r2SCAN+rVV10 predicts that AlSb<sub>2</sub> in Cmc2<sub>1</sub> has a magnetic moment of 0.0 μB per atom. r2SCAN-L gives Cu<sub>12</sub>Ga<sub>3</sub>Ni in P6<sub>3</sub>/mmc a magnetic moment of 0.0 μB per atom.